{"compound": "4H-SiC", "system": "Sc-F pair (Sc_Si–F_i), in its lowest form at each charge", "method": "HSE", "remark": "not checked against measurements", "variation in defect formation energy with Fermi level at the top of the valence band, charge state +1, isotropic volume change of -1.5% [meV]": 408, "variation in defect formation energy with Fermi level at the top of the valence band, charge state +1, isotropic volume change of +1.5% [meV]": -397, "strain-induced shift in formation energy under -2% in-plane biaxial strain on (001), q = +1, E_F = E_VBM [meV]": 876, "strain-induced shift in formation energy under +2% in-plane biaxial strain on (001), q = +1, E_F = E_VBM [meV]": -709, "ΔE_form (-1% strain, uniaxial stress ∥ [100], q = +1, E_F at VBM, most stable orientation) [meV]": 212, "ΔE_form (+1% strain, uniaxial stress ∥ [100], q = +1, E_F at VBM, most stable orientation) [meV]": -133}
{"compound": "cubic GaAs", "system": "S-vacancy pair (S_As–v_Ga), in its lowest form at each charge", "method": "HSE", "variation in defect formation energy with Fermi level at the top of the valence band, charge state -2, isotropic volume change of -1.5% [meV]": -124, "variation in defect formation energy with Fermi level at the top of the valence band, charge state -2, isotropic volume change of +1.5% [meV]": 104, "E_f(ε) − E_f(0) for charge state q = -2 with E_F at the VBM, biaxial strain ε = -2% in the (001) plane, most favorable orientation [meV]": -386, "E_f(ε) − E_f(0) for charge state q = -2 with E_F at the VBM, biaxial strain ε = +2% in the (001) plane, most favorable orientation [meV]": -147, "ΔE_form (-1% strain, uniaxial stress ∥ [110], q = -2, E_F at VBM, most stable orientation) [meV]": -175, "ΔE_form (+1% strain, uniaxial stress ∥ [110], q = -2, E_F at VBM, most stable orientation) [meV]": -39}
{"compound": "monoclinic HfO2", "space_group": "P21/c", "system": "Nb on Hf's site, in its lowest form at each charge", "method": "HSE", "remark": "the supercell may bias an open shell's anisotropy; not checked against measurements", "variation in defect formation energy with Fermi level at the top of the valence band, charge state -1, isotropic volume change of -1.5% [meV]": 49, "variation in defect formation energy with Fermi level at the top of the valence band, charge state -1, isotropic volume change of +1.5% [meV]": -28, "strain-induced shift in formation energy under -2% in-plane biaxial strain on (001), q = -1, E_F = E_VBM [meV]": 125, "strain-induced shift in formation energy under +2% in-plane biaxial strain on (001), q = -1, E_F = E_VBM [meV]": -112, "ΔE_f (q = -1, E_F = E_VBM) at -1% strain under uniaxial stress along [100] [meV]": 56, "ΔE_f (q = -1, E_F = E_VBM) at +1% strain under uniaxial stress along [100] [meV]": -54}
{"compound": "wurtzite GaN", "space_group": "P63mc", "system": "B on Ga's site next to Mg on Ga's site, in its lowest form at each charge", "method": "HSE", "remark": "not checked against measurements", "variation in defect formation energy with Fermi level at the top of the valence band, charge state -1, isotropic volume change of -1.5% [meV]": -199, "variation in defect formation energy with Fermi level at the top of the valence band, charge state -1, isotropic volume change of +1.5% [meV]": 187, "strain-induced shift in formation energy under -2% in-plane biaxial strain on (001), q = -1, E_F = E_VBM [meV]": -465, "strain-induced shift in formation energy under +2% in-plane biaxial strain on (001), q = -1, E_F = E_VBM [meV]": 241, "ΔE_form (-1% strain, uniaxial stress ∥ [100], q = -1, E_F at VBM, most stable orientation) [meV]": -122, "ΔE_form (+1% strain, uniaxial stress ∥ [100], q = -1, E_F at VBM, most stable orientation) [meV]": 17}
{"compound": "rutile GeO2", "space_group": "P42/mnm", "system": "Fe on Ge's site, in its lowest form at each charge", "method": "HSE", "remark": "the supercell may bias an open shell's anisotropy; not checked against measurements", "change in defect formation energy at -1.5% volumetric strain under hydrostatic deformation, charge state 0 [meV]": -40, "change in defect formation energy at +1.5% volumetric strain under hydrostatic deformation, charge state 0 [meV]": 39, "strain-induced shift in formation energy under -2% in-plane biaxial strain on (001), charge state q = 0 [meV]": -102, "strain-induced shift in formation energy under +2% in-plane biaxial strain on (001), charge state q = 0 [meV]": 100, "formation energy change ΔE_form of the defect in charge state 0 (uniaxial stress ∥ [100], -1% strain) [meV]": -14, "formation energy change ΔE_form of the defect in charge state 0 (uniaxial stress ∥ [100], +1% strain) [meV]": 14}
{"compound": "alpha-quartz SiO2", "space_group": "P3221", "system": "Zr-H pair (Zr_Si–H_i), in its lowest form at each charge", "method": "HSE", "remark": "not checked against measurements", "variation in defect formation energy with Fermi level at the top of the valence band, charge state -1, isotropic volume change of -1.5% [meV]": 92, "variation in defect formation energy with Fermi level at the top of the valence band, charge state -1, isotropic volume change of +1.5% [meV]": -87, "strain-induced shift in formation energy under -2% in-plane biaxial strain on (001), q = -1, E_F = E_VBM [meV]": 205, "strain-induced shift in formation energy under +2% in-plane biaxial strain on (001), q = -1, E_F = E_VBM [meV]": -173, "ΔE_form (-1% strain, uniaxial stress ∥ [100], q = -1, E_F at VBM, most stable orientation) [meV]": 9, "ΔE_form (+1% strain, uniaxial stress ∥ [100], q = -1, E_F at VBM, most stable orientation) [meV]": -88}
{"compound": "diamond cubic Si", "system": "C-S pair (C_Si–S_Si), in its lowest form at each charge", "method": "HSE", "variation in defect formation energy with Fermi level at the top of the valence band, charge state +1, isotropic volume change of -1.5% [meV]": -156, "variation in defect formation energy with Fermi level at the top of the valence band, charge state +1, isotropic volume change of +1.5% [meV]": 147, "E_f(ε) − E_f(0) for charge state q = +1 with E_F at the VBM, biaxial strain ε = -2% in the (001) plane, most favorable orientation [meV]": -194, "E_f(ε) − E_f(0) for charge state q = +1 with E_F at the VBM, biaxial strain ε = +2% in the (001) plane, most favorable orientation [meV]": 391, "ΔE_form (-1% strain, uniaxial stress ∥ [110], q = +1, E_F at VBM, most stable orientation) [meV]": -59, "ΔE_form (+1% strain, uniaxial stress ∥ [110], q = +1, E_F at VBM, most stable orientation) [meV]": 23}
{"compound": "monoclinic ZrO2", "space_group": "P21/c", "system": "Al-Ga pair (Al_Zr–Ga_Zr), in its lowest form at each charge", "method": "HSE", "remark": "not checked against measurements", "variation in defect formation energy with Fermi level at the top of the valence band, charge state -2, isotropic volume change of -1.5% [meV]": -74, "variation in defect formation energy with Fermi level at the top of the valence band, charge state -2, isotropic volume change of +1.5% [meV]": 103, "strain-induced shift in formation energy under -2% in-plane biaxial strain on (001), q = -2, E_F = E_VBM [meV]": -380, "strain-induced shift in formation energy under +2% in-plane biaxial strain on (001), q = -2, E_F = E_VBM [meV]": 270, "ΔE_f (q = -2, E_F = E_VBM) at -1% strain under uniaxial stress along [100] [meV]": 24, "ΔE_f (q = -2, E_F = E_VBM) at +1% strain under uniaxial stress along [100] [meV]": -16}
{"compound": "ordered Hf0.5Zr0.5O2", "space_group": "Pc", "system": "N-Sc pair (N_O–Sc_Hf), an ordered alloy, in its lowest form at each charge", "method": "HSE", "remark": "not checked against measurements", "variation in defect formation energy with Fermi level at the top of the valence band, charge state +2, isotropic volume change of -1.5% [meV]": 73, "variation in defect formation energy with Fermi level at the top of the valence band, charge state +2, isotropic volume change of +1.5% [meV]": -85, "strain-induced shift in formation energy under -2% in-plane biaxial strain on (001), q = +2, E_F = E_VBM [meV]": 132, "strain-induced shift in formation energy under +2% in-plane biaxial strain on (001), q = +2, E_F = E_VBM [meV]": -194, "ΔE_f (q = +2, E_F = E_VBM) at -1% strain under uniaxial stress along [100] [meV]": 5, "ΔE_f (q = +2, E_F = E_VBM) at +1% strain under uniaxial stress along [100] [meV]": -7}
{"compound": "rutile SnO2", "system": "Ni replacing Sn (Ni_Sn), in its lowest form at each charge", "method": "HSE", "remark": "not checked against measurements", "change in defect formation energy at -1.5% volumetric strain under hydrostatic deformation, charge state 0 [meV]": -211, "change in defect formation energy at +1.5% volumetric strain under hydrostatic deformation, charge state 0 [meV]": 197, "strain-induced shift in formation energy under -2% in-plane biaxial strain on (001), charge state q = 0 [meV]": -320, "strain-induced shift in formation energy under +2% in-plane biaxial strain on (001), charge state q = 0 [meV]": 255, "formation energy change ΔE_form of the defect in charge state 0 (uniaxial stress ∥ [100], -1% strain) [meV]": -30, "formation energy change ΔE_form of the defect in charge state 0 (uniaxial stress ∥ [100], +1% strain) [meV]": 30}
{"compound": "alpha-Al2O3", "space_group": "R-3c", "system": "Zr-Zr pair (Zr_Al–Zr_Al), in its lowest form at each charge", "method": "HSE", "remark": "the spin is unsure; not checked against measurements", "change in defect formation energy at -1.5% volumetric strain under hydrostatic deformation, charge state 0 [meV]": 565, "change in defect formation energy at +1.5% volumetric strain under hydrostatic deformation, charge state 0 [meV]": -545, "strain-induced shift in formation energy under -2% in-plane biaxial strain on (001), charge state q = 0 [meV]": 1464, "strain-induced shift in formation energy under +2% in-plane biaxial strain on (001), charge state q = 0 [meV]": -1392, "ΔE_form (-1% strain, uniaxial stress ∥ [100], q = 0, most stable orientation) [meV]": 250, "ΔE_form (+1% strain, uniaxial stress ∥ [100], q = 0, most stable orientation) [meV]": -250}